amorphous InGaZnO4 quenched at 3 K/ps, O atom (bonded to 3 In and 1 Ga; 3.33 Å from the defect) at interstitial H (charge +1; as a hydroxyl; nearest metals Ga at 2.5 Å, Ga at 2.5 Å, In at 2.7 Å, In at 2.7 Å and In at 3.0 Å) / r2SCAN (remark: not checked against measurements; a learned potential made the glass; without the cell's charged background, about 0.2 eV higher per unit of positive charge; with the core hole its sign may differ) / initial-state O 1s binding-energy shift (relative to its element's mean in the defect-free film): 0.33 eV / initial-state O 1s binding-energy shift (relative to the same atom without the defect): 0.03 eV